DFT results

β-trisilicon tetranitride, point defect Ge_N, charge -2, spin 1/2, on the N site with 3 Si at a mean 1.74 Å, about Cs symmetry, nucleus: Si with 4 N at 1.72 to 1.74 Å, 4.54 Å from the atom with the most spin
functional: DD-PBE0 on HSE06 geometries
remark: this charge is never the stable one
local spin population from Voronoi analysis: 0.019 electrons

the reaction CH3CH* → CH3* + CH* on Si-terminated hexagonal MoSi2(10-11)
functional: optB88-vdW//rev-vdW-DF2
remark: not checked against measurements
ΔE_rxn (species adsorbed separately): 0.02 eV